compound	case	method	remark	out-of-plane polar cation–anion displacement in cation layer 2 [angstrom]	out-of-plane polar cation–anion displacement in cation layer 3 [angstrom]	out-of-plane polar cation–anion displacement in cation layer 4 [angstrom]	out-of-plane polar cation–anion displacement in cation layer 5 [angstrom]	out-of-plane polar cation–anion displacement in cation layer 6 [angstrom]	out-of-plane polar cation–anion displacement in cation layer 7 [angstrom]
shorted metal-ferroelectric-metal structure of Pca2_1 Hf0.5Zr0.5O2(001) with Mo(110) as top and bottom electrodes	8 cation planes thick, ordered alloy, bcc Mo strained to fit the film, abrupt single-domain model, polarization counted from cubic fluorite, polarized from bottom to top, with one added H atom in the top electrode, one per 79 Å², neutral cell, planes counted from the interface that the polarization points away from	r2SCAN+rVV10	not checked against measurements	0.27	0.28	0.28	0.29	0.29	0.29